Computed values

compound & symmetry & method & remark & result \\
\hline
(103)-oriented Y3Mn2Co4 surface & I41/amd & RPBE & on (103), with the saddle 1.04 eV below the gas & dissociative adsorption barrier of gas-phase N2 (RPBE) 0.00 eV \\
(001)-oriented La2Ni2Al surface & Immm & RPBE & on (001), nearest to Ni & dissociative adsorption barrier of gas-phase N2 (RPBE) 0.70 eV; dissociation barrier of adsorbed N2 (RPBE) 0.98 eV; RPBE transition-state energy for N2 dissociation 0.70 eV \\
(111)-oriented YOs2B2 surface & Fddd & RPBE & on (111), nearest to B and Os & dissociative adsorption barrier of gas-phase N2 (RPBE) 0.37 eV; dissociation barrier of adsorbed N2 (RPBE) 1.44 eV; RPBE transition-state energy for N2 dissociation 0.37 eV; RPBE energy of N2 fragments coadsorbed on neighboring sites -0.95 eV \\
(010)-oriented Hf3Ni2Ge3 surface & Cmcm & RPBE & on (010), nearest to Hf & dissociative adsorption barrier of gas-phase N2 (RPBE) 0.33 eV; RPBE energy of N2 fragments coadsorbed on neighboring sites -1.10 eV \\